Task: estimate the DFT-r2SCAN result for an ordered alloy formed by replacing 1 out of every 4 Ga atoms with In in GaN (P63mc) (wurtzite-derived Ga3InN4 cell in P3m1, no net charge, (0001) planes fully occupied by indium, shear loading along [-12-10] on (10-10), relaxed so that only the applied shear stress remains).
Answer: strain along the plane normal under 21% shear 2.7 %, strain along the plane normal under 24.5% shear 3.3 %, strain along the plane normal under 28% shear 3.9 %, strain along the plane normal under 29.8% shear 4.2 % and strain along the plane normal under 31.5% shear 4.4 %

Task: estimate the harmonic transition-state theory on optB88-vdW//rev-vdW-DF2 result for the reaction Sc(MeCp)2* → Sc(cyclo[C(CH2)CHCHCHCH])(MeCp)* + H* on Sc/Si-terminated ScSi(010) (axes c < a < b) (remark: the same calculation in rev-vdW-DF2 missed its lab check on barriers; the barrier may be too low, as DFT didn't follow the whole path).
Answer: log10 k_b (s⁻¹ per site, unit coverages) at 300 °C 2.7

Q: What does harmonic transition-state theory on RPBE//rev-vdW-DF2 give for the Si3H8* → SiH3SiHSiH3* + H* step on Si-terminated t-MoSi2(112) at a C6H6 precoverage of 1.8 nm⁻² (1.65 nm² of surface per periodic cell) (remark: the reactant is unbound in this method, so this means little)?
A: The log10 k_fwd (s⁻¹) at 200 °C is 1.7, the log10 k_fwd (s⁻¹) at 300 °C is 3.4 and the log10 k_fwd (s⁻¹) at 400 °C is 4.5.

Task: estimate the r²SCAN+rVV10 result for t-HfO2 (space group P42/nmc) co-doped with 12.5% La and 6.25% Si on cation sites plus 3.12% compensating V_O per O site (zero stress, one Hf26La4Si2O62 special quasirandom structure (SQS)) (remark: the tetragonal cell is distorted, and is tetragonal only on average).
Answer: Bader charge of La (average) 2.15 e, Bader charge of Hf (average) 2.73 e, Bader charge of Si (average) 3.31 e and Bader charge of O (average) -1.39 e

Q: What does r²SCAN molecular dynamics give for one impact of a neutral 25 eV Xe atom on amorphous SiO2 with Si-CH3 at a density of 4.1 nm⁻² (0° incidence, line of flight 0.98 Å from a H atom sitting 1.2 Å above the top and 1.54 Å from another H atom sitting 1.4 Å above the top, T_slab = 0 K, depths below the topmost host atom (negative above)) (remark: the total energy wasn't well conserved; one trajectory, not a mean; a learned potential made the glass)?
A: The kinetic energy (KE) of the bombarding particle after 77.5 fs is 8.87 eV, the kinetic energy (KE) of the bombarding particle after 226.7 fs is 3.95 eV, the kinetic energy (KE) of the bombarding particle after 437.9 fs is 1.23 eV, the kinetic energy (KE) of the bombarding particle after 639.8 fs is 0.79 eV and the kinetic energy (KE) of the bombarding particle after 882.4 fs is 0.90 eV.

Q: What does rev-vdW-DF2//r²SCAN+rVV10 give for the etch step Br2(g) → Br (on a further H) + Br (on a further Si), with the surface's Si-Si and Si-H parted, which frees HBr, with the surface's Si-H formed (the first reaction of Br2 near the Si-Si back bond of (*Si)2SiBr2; once the site has reacted with 1 HBr) on Si(111) capped by a monolayer of H, one on each topmost Si (simulation cell with a 1.15 nm² cross-section parallel to the surface) (remark: not checked against measurements)?
A: The binding energy of the reactant on the surface before reaction (negative if bound) is -0.42 eV and the product energy with respect to the separated reactants is -0.10 eV.

Task: estimate the DD-PBE0 on HSE06 geometries result for S on Ge's site next to a vacancy of Ge in diamond-cubic Ge (Fd-3m) (at the measured lattice, charge +1, spin 1/2, about Cs symmetry, nucleus: Ge with 4 Ge at 2.45 to 2.46 Å, 4.16 Å from the atom with the most spin) (remark: probably depends on the cell's size; sensitive to the k-mesh; rough, as it's sensitive to the k-mesh; the isotropic part lacks core polarization).
Answer: isotropic hyperfine coupling A_iso of the ⁷³Ge nucleus -5.07 MHz and ⁷³Ge dipolar hyperfine constant T (A∥ = a_iso + 2T) -1.98 MHz

Q: What does DD-r²SCAN give for a substitutional Ge dopant adjacent to a substitutional Mg dopant (GeC–MgC) in diamond (C) (ground-state configuration in each charge state)?
A: The (0/−) thermodynamic transition level above the valence band edge is 4.59 eV, the rate of change with pressure of E_T − E_V for the (0/-1) level is 10 meV/GPa and the rate of change with pressure of E_C − E_T for the (0/-1) level is -5 meV/GPa.

Q: What does DFT-r2SCAN give for B on Si's site in 3C-SiC (F-43m) (net spin 1 μB at charge 0 and 0 μB at charge -1) (remark: from an extrapolated curve; such barriers missed their lab check, and real ones can be far lower)?
A: The Marcus barrier for electron capture in charge state 0 is 0.22 eV, the ΔE_b for hole capture, q = -1 (classical, from potential energy curves along the configuration coordinate) is 0.11 eV and the ΔE_b for h⁺ capture (Marcus), initial charge state -1 is 0.14 eV.

Task: estimate the DD-r²SCAN result for an Y dopant on a Hf site adjacent to H in an interstitial position (Y_Hf–H_i) in baddeleyite-type HfO2 (overall spin moment 1 μB when the defect charge is -1, 0 μB when it is -2, metastable arrangement when it is -1) (remark: one charge is never the lowest (negative U); the pair isn't bound at some charges; such barriers missed their lab check, and real ones can be far lower).
Answer: classical barrier for electron capture at charge state -1 (configuration-coordinate diagram) 0.24 eV and Marcus barrier for electron capture in charge state -1 0.22 eV

Task: estimate the DD-PBE0 on HSE06 geometries result for Si on Al's site next to a vacancy of Al in wurtzite AlN (P63mc) (charge -1, spin 1/2, about C1 symmetry, nucleus: Al with 4 N at 1.89 to 1.90 Å, 4.62 Å from the atom with the most spin).
Answer: ²⁷Al quadrupolar coupling constant 1.70 MHz and ∫(ρ↑ − ρ↓) dV over the atom's Voronoi cell 0.004 electrons

Task: estimate the rev-vdW-DF2 on r²SCAN+rVV10 geometries result for the reaction Si-C + H2 → Si-H + H-C of one molecule with one Si-C bond in hydrogenated amorphous SiCN with 21 atomic percent hydrogen (simulated as Si46N32C26H28) (averaged over 3 representative bonds) (remark: the same calculation in r2SCAN+rVV10 missed its lab check on reaction energies; the glass is a bond-switching model; this glass's gap and easiest reactions may be those of defects).
Answer: ΔE_rxn (vs. free molecule + empty glass, negative = favourable) 1.66 eV

Q: What does DD-r²SCAN give for a Hf dopant on an Al site adjacent to H in an interstitial position (Hf_Al–H_i) in α-Al2O3 (total magnetic moment 0 μB for q = 0 and 1 μB for q = -1) (remark: such values missed their lab check)?
A: The full width at half maximum of the emission band at 0 K for hole capture at charge -1 is 0.75 eV.

Q: What does RPBE on rescaled r²SCAN geometries give for the V_W–S complex in WN (Pm-3m) (S coordinated by 3 W and 3 N, host N displaced from the lattice sites) (remark: not checked against measurements; the lowest interstitial has a host atom off its site, which may take a high barrier to reach; in the undisturbed crystal it would dissolve less, bind to vacancies more strongly and perhaps move faster)?
A: The vacancy trapping energy of interstitial sulfur neglecting zero-point energy (positive when trapping is favorable) is 3.43 eV and the energy released when the vacancy captures an interstitial S atom (positive if exothermic, with r²SCAN zero-point correction) is 3.43 eV.

Task: estimate the HSE06 on r²SCAN geometries result for an O atom (bonded to 3 Ga at 1.84 to 1.89 Å) in gallium zinc oxide (amorphous, 5 Ga per 1 Zn) (quenched structure 5, no defects) (remark: such values missed their lab check; a learned potential made the glass).
Answer: electric quadrupole coupling constant C_Q of the O-17 nucleus 5.00 MHz

Task: estimate the LAK on r²SCAN geometries result for InSb (F-43m) with O on 1.56% of the Sb sites (2.3×10²⁰ cm⁻³) (periodic array of neutral dopants, at the undoped r2SCAN+rVV10 lattice, no spin-orbit coupling) (remark: not checked against measurements).
Answer: doped-to-undoped conduction band velocity ratio at the filling level for one electron per dopant, corrected for supercell band folding 0.96, retained spectral weight (unfolded conduction band, at the level for 1 electron/dopant) 87 %, relative O weight in conduction-band states at the one-electron-per-dopant filling level 1.6 % and percentage contribution of the replaced atom to the undoped conduction band, at the level it would fill to if each dopant gave one electron 0.8 %

Task: estimate the rev-vdW-DF2 result for the reaction Ru(cymene)(chd)* → Ru(cyclo[CH2CHCHCHCHCH])(cymene)* + H* on Ru(10-15) precovered with 0.6 cymene per nm² (1.69 nm² cell, chd: 1,3-cyclohexadiene, cymene: p-cymene) (remark: the barrier may be far too high, as the path may not begin at the reactant's lowest pose; the layer rearranges into a higher form than its reference, and a lower one may exist; the search may have missed a lower arrangement of the layer).
Answer: length of the breaking C-H bond in the transition state 1.36 Å, imaginary frequency of the transition state (magnitude, rigid slab) 412 cm⁻¹, net QTAIM charge on the adsorbate in the transition state -0.79 e and zero-point energy correction to the forward activation energy -0.10 eV

Task: estimate the HSE06-D3//r²SCAN+rVV10 result for N2 on the pristine bixbyite In2O3 (111) surface (not dissociated, surface concentration 0.56E14 cm-2).
Answer: ΔE_ads (negative means binding) -0.23 eV

Task: estimate the r²SCAN+rVV10//rev-vdW-DF2 result for AlH3I* + Cu* → AlH2I* + CuH* on η2-CuAl(001) (axes b < c < a) with mixed Al/Cu termination (remark: this method puts whole depositions too far uphill).
Answer: reaction energy for separately adsorbed reactants and products -0.40 eV

Q: What does DFT-HSE06 give for a Ca dopant on a Ga site adjacent to an In dopant on a Ga site (CaGa–InGa) in monoclinic Ga2O3 (charge 0, spin 1/2, on the Ga site with 6 O at a mean 2.00 Å and the Ga site with 6 O at a mean 2.00 Å, about C1 symmetry, nucleus: Ca with 6 O at 2.14 to 2.32 Å, part of the defect, 2.32 Å from the atom with the most spin)?
A: The eQV_zz/h for ⁴³Ca is -4.09 MHz, the asymmetry parameter of the electric-field-gradient (EFG) tensor is 0.45, the ∫(ρ↑ − ρ↓) dV over the atom's Voronoi cell is -0.001 electrons, the integrated s spin density inside the atomic PAW sphere is -0.001 electrons and the integrated d spin density inside the atomic PAW sphere is -0.002 electrons.

Task: estimate the HSE06 ΔSCF result for a Si atom (bonded to 1 O at 1.65 Å, 2 Si at 2.32 to 2.35 Å and 1 Sb at 2.63 Å; bonded to the added Sb; 0.6 Å into the Si0.75Ge0.25 from the Si0.75Ge0.25/SiO2 interface at the channel's lower face) at a Si dangling bond (backed by two Ge and one Si) with Sb in place of the Si (charge 0; 0.2 Å into the Si0.75Ge0.25 from the Si0.75Ge0.25/SiO2 interface at the channel's lower face) in a stack of HfO2/SiO2 on Si0.75Ge0.25(001) strained to Si (remark: atoms' shifts narrowly missed their lab check; one small model of the interface; the alloy is an ordered stand-in; the frozen core made Si's shifts 12% too large in test molecules).
Answer: ΔE_B(Si 2p) with respect to the mean E_B inside the Si0.75Ge0.25 without the defect 0.91 eV

Q: What does rev-vdW-DF2 give for solid Ca(C9H18N)2(tmeda) (C9H18N has SMILES CC1(C)CCCC(C)(C)[N-]1) (crystal of discrete molecules packed in C2/c, 2 f.u. in the primitive cell)?
A: The ρ is 1.095 g/cc and the lattice parameter (unique axis) is 10.443 Å.

Q: What does optB88-vdW//rev-vdW-DF2 give for the reaction Rh(cod)(Cp)* → Rh(cyclo[CH2CH2CHCHCH2CHCHCH])(Cp)* + H* on Rh(211) precovered with 7.9 NH per nm² (1.78 nm² cell, cod: 1,5-cyclooctadiene) (remark: the same calculation in rev-vdW-DF2 missed its lab check on clean surfaces' barriers)?
A: The E_TS − E_IS, with the adsorbed reactant as initial state is 1.32 eV.

Task: estimate the RPBE on rescaled r²SCAN geometries result for the V_N–F complex in V2N (P-31m) (energetically preferred N site, 6 V in the coordination shell of F) (remark: not checked against measurements).
Answer: vacancy trapping energy of interstitial fluorine neglecting zero-point energy (positive when trapping is favorable) 1.13 eV and energy released when the vacancy captures an interstitial F atom (positive if exothermic, with r²SCAN zero-point correction) 1.12 eV